DFT results

DFT (LDA) gives HfPtSSe3 (P3m1) a volume per atom of 21.4 Å3/atom.
SevenNet-0 (machine-learned potential) predicts that LiNaHgF6 (P312) (remark: doubtful: it relaxed to a cell whose proportions differ from the given one's by over 8%) has a volume per atom of 13.3 Å3/atom.
DD-RSH-CAM predicts that CsAuICl (Cm) has a theoretical band gap of 6.57 eV.
DFT (PBEsol) gives Ta3VO10 (P1) a heat of formation of -2.72 eV per atom.
DFT (PBEsol) predicts that LiCu6In (P-6m2) has a bulk modulus B_0 of 118 GPa.
DFT (PBEsol) predicts that CsLi2ScBr6 (R-3) (remark: without LO-TO splitting) has an ω_max(Γ) of 315 cm⁻¹.
WC gives ZrTaW2Si2 (Fmm2) a density of states within about 0.2 eV of the Fermi energy of 0.763 states/eV per atom.
vdW-DF2 predicts that RbLiBr2 (Immm) (+1.5% uniaxial strain along [100]) has an E_strain of 0.444 meV atom⁻¹ and a uniaxial stress (+ tensile, − compressive) of 0.333 GPa.